formula; symmetry; theory; density [g/cm³]; energy above competing phases [meV/atom]; cohesive energy [eV/atom]; states at Fermi level [per eV per atom]
Ni2InGe; Pmmn; r2SCAN; 8.26; 58; 4.09; 0.48